Simulation summary

| Compound | Symmetry | Case | Method | Remark | Result |
|---|---|---|---|---|---|
| fluorite-type calcium difluoride | - | nickel hopping between interstitial positions, neutral charge state | RPA+ on HSE06's orbitals | this method missed its lab check | migration barrier (in all three dimensions) 0.70 eV |
| HfO2 | P21/c | Ti migration by the interstitial mechanism, monoclinic, charge +2 | HSE06 | If the spin changes on the way, to 2 unpaired electrons, the barrier in r2SCAN could be as low as 2.66 eV; If the spin changes on the way, to 2 unpaired electrons, the barrier in HSE06 could be as low as 2.61 eV | migration barrier (along [1 0 1]) 2.83 eV |
| diamond-cubic germanium | - | tin hopping between interstitial positions, neutral charge state | RPA+ on r2SCAN's orbitals | The lowest form's or the saddle's largest moves, in the smaller cell and then in HSE06, add up to over 0.8 Å, so HSE06's value is less sure; r2SCAN's gap at that k-point is only 0.48 eV in one structure, and the RPA is unsure at small gaps | migration barrier (in all three dimensions) 0.94 eV |
| fluorite-type thorium(IV) oxide | - | oxygen vacancy migration, 2+ charge state | CCSD(T) embedded in RPA+ | not checked against measurements | migration barrier (one hop, over the shortest distance, 2.80 Å) 0.77 eV |
| rutile tin(IV) oxide | - | vanadium hopping between interstitial positions, 4+ charge state, unpaired electrons: 1 | RPA+ on r2SCAN's orbitals | this method missed its lab check | migration barrier (along [0 0 1]) 0.69 eV |
| orthorhombic yttrium(III) fluoride | - | beryllium hopping between interstitial positions, 2+ charge state | r²SCAN | - | migration barrier (along [0 1 0]) 0.83 eV; upper bound on the migration barrier (in all three dimensions) 1.34 eV |
| C | Fd-3m | O migration by the vacancy mechanism, diamond-cubic, on C's site, paired with a vacancy of C, charge -1, unpaired electrons: 3 | r²SCAN | The lowest form's or the saddle's largest moves, in the smaller cell and then in HSE06, add up to over 0.8 Å, so HSE06's value is less sure; If the spin changes on the way, to 1 unpaired electrons, the barrier in r2SCAN could be as low as 4.81 eV; If the spin changes on the way, to 1 unpaired electrons, the barrier in HSE06 could be as low as 5.16 eV | migration barrier (in all three dimensions) 5.07 eV; top of the highest hop in which the guest moves 5.07 eV |
| Al2O3 | - | Pd migration by the interstitial mechanism, corundum, charge 0 | HSE06 | r2SCAN's value in the smaller cell, where this and the later corrections are taken, differs from the larger cell's by 0.24 eV; this method missed its lab check | migration barrier (within the (0 0 1) plane) 1.54 eV |
| zincblende aluminium arsenide | - | sulfur hopping between interstitial positions, 2- charge state | RPA+ on r2SCAN's orbitals | - | migration barrier (in all three dimensions) 1.46 eV |
| Ga2O3 | - | He migration by the interstitial mechanism, β-phase, charge 0 | RPA+ on r2SCAN's orbitals | this method missed its lab check | migration barrier (along [0 1 0]) 0.61 eV |
| zincblende boron nitride | - | antimony hopping between interstitial positions, 1- charge state | RPA+ on HSE06's orbitals | In earlier runs, with structures that HSE06 relaxed itself, its barrier was 5.65 eV, so r2SCAN's may not suit this or the later methods; this method missed its lab check | migration barrier (in all three dimensions) 5.58 eV |
| ordered zincblende SiGe | - | carbon hopping between interstitial positions, neutral charge state | RPA+ on HSE06's orbitals | - | migration barrier (in all three dimensions) 0.79 eV |
| zincblende zinc telluride | - | titanium hopping between interstitial positions, 1+ charge state, unpaired electrons: 3 | r²SCAN | - | migration barrier (in all three dimensions) 1.41 eV |
| Ruddlesden-Popper dicalcium manganate | I4$_{1}$/acd | oxygen vacancy migration, ion charge: -2, path: the easiest | HSE06 on a learned potential's paths | - | migration barrier 0.87 eV |
| CaHgSn | P63mc | Ca migration by the vacancy mechanism, path: the easiest | r2SCAN on a learned potential's paths | - | migration barrier 1.56 eV |
| zincblende gallium monoarsenide | - | gallium-vacancy-assisted migration of gallium-site tin, 2- charge state | HSE06 | - | migration barrier (in all three dimensions) 2.19 eV; top of the highest hop in which the guest moves 1.97 eV |
| bixbyite diindium trioxide | - | indium-vacancy-assisted migration of indium-site calcium, 4- charge state | r²SCAN | The guest and the vacancy have formal charges of one sign, so they may repel, and be kept together only by the definition | migration barrier (in all three dimensions) 2.12 eV; top of the highest hop in which the guest moves 1.84 eV |
| LaAlO3 | R-3c | Au migration by the interstitial mechanism, rhombohedral, charge -1 | r²SCAN | - | migration barrier (within the (1 -1 2) plane) 0.91 eV; upper bound on the migration barrier (in all three dimensions) 1.13 eV |
| 4H-carborundum | - | iron hopping between interstitial positions, neutral charge state, unpaired electrons: 2 | HSE06 | - | migration barrier (within the (0 0 1) plane) 1.99 eV |
| zircon-type hafnium(IV) silicate | - | copper hopping between interstitial positions, 2+ charge state, unpaired electrons: 1 | r²SCAN | - | migration barrier (along [0 0 1]) 0.33 eV; upper bound on the migration barrier (in all three dimensions) 2.37 eV |
| Si3N4 | P63/m | Au migration by the interstitial mechanism, β-phase, charge -1 | r²SCAN | - | migration barrier (along [0 0 1]) 0.20 eV |
| SrTiO3 | - | Cl migration by the interstitial mechanism, tetragonal, charge +1 | RPA+ on HSE06's orbitals | In earlier runs, with structures that HSE06 relaxed itself, its barrier was 1.65 eV, so r2SCAN's may not suit this or the later methods; this method missed its lab check | migration barrier (in all three dimensions) 1.62 eV |
| Ga$_{4}$As$_{3}$P | P$\bar{4}$3m | gallium vacancy migration, ion charge: 3, path: the easiest | r2SCAN on a learned potential's paths | - | migration barrier 1.92 eV |
| anatase titanium(IV) oxide | - | nitrogen hopping between interstitial positions, 1- charge state | HSE06 | - | migration barrier (within the (0 0 1) plane) 2.24 eV |
| zincblende gallium(III) antimonide | - | lithium hopping between interstitial positions, 1+ charge state | r²SCAN | - | migration barrier (in all three dimensions) 0.40 eV |
| wurtzite gallium mononitride | - | nitrogen-vacancy-assisted migration of nitrogen-site phosphorus, 1+ charge state | HSE06 | - | migration barrier (in all three dimensions) 4.54 eV; top of the highest hop in which the guest moves 3.78 eV |
| tetragonal PbTiO3 | P4mm | Pb migration by the interstitial mechanism, charge: 2, path: the easiest | r2SCAN on a learned potential's paths | - | migration barrier 0.28 eV |
| bulk 2H-moly disulfide | - | nickel hopping between interstitial positions, neutral charge state | HSE06 | this method missed its lab check | migration barrier (within the (0 0 1) plane) 1.16 eV |
| fcc platinum | - | platinum-vacancy-assisted migration of platinum-site tin | r²SCAN | - | migration barrier (in all three dimensions) 1.26 eV; top of the highest hop in which the guest moves 0.73 eV; activation energy of diffusion 1.67 eV; vacancy formation energy 0.58 eV; solute-vacancy binding energy (positive if they attract) 0.17 eV |
| Zn$_{2}$Rh$_{2}$LaB | P4/mmm | rhodium hopping between interstitial positions, path: the easiest | r2SCAN on a learned potential's paths | - | migration barrier 0.93 eV |
| C54 titanium disilicide | - | titanium-vacancy-assisted migration of titanium-site tin | r²SCAN | - | migration barrier (along [1 0 1]) 4.06 eV; top of the highest hop in which the guest moves 0.96 eV; upper bound on the migration barrier (in all three dimensions) 4.29 eV |
| rhombohedral lithium metatantalate | - | chlorine hopping between interstitial positions, 1+ charge state | HSE06 | - | migration barrier (in all three dimensions) 0.96 eV |